Q: What does LDA give for orthorhombic Cu2GeSe3?
A: The DOS within ~0.2 eV of EF is 0.151 states/eV per atom.

Q: What does HISS give for tetragonal Bi2AsN (P4/mmm, #123)?
A: The DOS within ~0.2 eV of EF is 0.140 states/eV per atom, the Hill-averaged shear modulus GH is 54.66 GPa, the E_VRH is 137.8 GPa, the C11 is 167.6 GPa, the C12 is 85.77 GPa and the C13 is 33.24 GPa.

Q: What does HSE12 give for cubic Co-Ga compound Co7Ga (Fm-3m, #225) (remark: doubtful: the cell isn't fully relaxed)?
A: The DOS within ~0.2 eV of EF is 0.262 states/eV per atom, the DOS spin polarization near EF is -39.33 % and the largest local magnetic moment (spin contribution) is 2.098 μ_B.

Task: estimate the optB88-vdW result for monoclinic magnesium gold indium selenide Mg2AuInSe4 (Cm, #8).
Answer: DOS within ~0.2 eV of EF 0.072 states/eV per atom

Task: estimate the PBEsol result for In5N2P2As (R3m) (+2.4% biaxial strain in the (0001) plane, other dimensions held).
Answer: DOS within ~0.2 eV of EF 0.090 states/eV per atom, total energy per atom referenced to zero strain 12.58 meV per atom and half-trace of the in-plane stress tensor (compression negative) 3.657 GPa

Q: What does PBEsol give for cubic La-Y-Au-Zn compound LaYAuZn (F-43m, #216)?
A: The DOS within ~0.2 eV of EF is 0.866 states/eV per atom and the mean magnitude of the group velocity on the Fermi surface is 3.951 10⁵ m/s.

Q: What does LAK give for orthorhombic Al2InNSb2 (Imm2, #44)?
A: The DOS within ~0.2 eV of EF is 0.037 states/eV per atom.

Q: What does r²SCAN give for monoclinic AgRbAsCl6 (C2, #5) (remark: doubtful: the average over energy may be far from the value at the Fermi level itself, and can even change the other way)?
A: The DOS within ~0.2 eV of EF is 0.578 states/eV per atom.